Computed values

| Compound | Space group | Method | Remark | Result |
|---|---|---|---|---|
| CrRuGa | P3m1 | PBEsol | doubtful | polycrystalline shear wave velocity 2.707 km/s; Debye temperature ΘD from the average sound velocity 384.6 K |
| Y2In2SeS5 | Cm | rev-vdW-DF2 | - | calculated bandgap energy 0.6 eV |